DFT results

Crystal; Case; Method; Remark; log10 of the surface reaction rate constant in s⁻¹, starting from the adsorbed state, at 300 °C; log10 of the surface reaction rate constant in s⁻¹, starting from the adsorbed state, at 400 °C
α-cristobalite SiO2(101) with 4.9 single silanols per nm²; "reaction Hf-O-H* + ZnEt2 → Hf-O-ZnEt* + C2H6 (next cycle's ligand exchange; following O-H* + HfCl4 → O-HfCl3* + HCl and then O-HfCl3* + H2O → O-HfCl2(OH)* + HCl and then O-HfCl2(OH)* + H2O → O-HfCl(OH)2* + HCl and then O-HfCl(OH)2* + H2O → O-Hf(OH)3* + HCl; the grafted Hf is bonded to one O and one OH of the surface), 1.63 nm² cell"; transition-state theory on HSE06-D3(BJ)//r2SCAN+rVV10; r2SCAN+rVV10 missed its lab check on barriers; 6.3; 7.3